Within PBEsol, GeSi3O8 (C2/m, no. 12) (+1% biaxial strain in the (001) plane, other dimensions held) is found to have a calculated minimum direct band gap of 3.581 eV.
Within GW (G₀W₀@PBE), half-Heusler ScNiBi (F-43m, no. 216) (-2.4% biaxial strain in the (001) plane) is found to have a calculated minimum direct band gap of 0.972 eV.
Cd2Sn4S3Se3 (P2/m, no. 10) was studied in PBE0, where its calculated minimum direct band gap equals 1.016 eV.
LiC (Immm) (+2% biaxial strain in the (001) plane, other dimensions held) was studied in HSE06@PBE, where its calculated minimum direct band gap equals 4.796 eV.
GaAlN2 (P3m1, no. 156) (-2% biaxial strain in the (0001) plane) was studied in HSE06@PBE, where its calculated minimum direct band gap equals 3.970 eV.
InGaO3 (Cm) was studied in PBE0@PBE, where its calculated minimum direct band gap equals 3.325 eV. In experiments on InGaO3 (β-Ga2O3 type, C2/m), the band gap is 3.3 eV (approximate).
cesium silver bismuth chloride (Fm-3m, no. 225) (at 4 GPa) was studied in r2SCAN+rVV10+SOC, where its calculated minimum direct band gap equals 1.996 eV.
Within HSE06, a 2D form of In3GaSe3S is found to have a calculated minimum direct band gap of 2.378 eV.